| formula | space group | case | method | remark | work function Φ [eV] |
|---|---|---|---|---|---|
| rhombohedral Y₄Rh₂Au(101̄1) | R3̄m, #166 | 4.1 Å film | hybrid DFT (HSE06) | - | 2.35 |
| BaAuSn3 | I4mm | (100) surface, 7.5 Å film | DFT (r2SCAN) | - | 3.77 |
| rhombohedral ordered Mg₀.₂₅Zn₀.₇₅Rh(112̄0) | R3̄m, #166 | 6.4 Å film | DFT (PBEsol) | - | 4.75 |
| tetragonal Fe₂Co₃Pt₅(110) | P4/mmm, #123 | 3.8 Å film | DFT (PBEsol) | - | 5.21 |
| Ca3Mg4La | P4/mmm | (110) surface, 5.5 Å film | DFT (PBEsol) | - | 3.06 |
| ZrTiMo2C4 | C2/m | (010) surface, 4.6 Å film | DFT (r2SCAN) | - | 3.95 |
| rhombohedral Ba₂NiCu(112̄0) | R3m, #160 | 6.4 Å film | SOGGA | - | 2.45 |
| Ag5Cu3 | R3m | (11-20) surface, 5.6 Å film | DFT (r2SCAN) | doubtful: the k-mesh, or the interpolation on it, may be too coarse | 4.16 |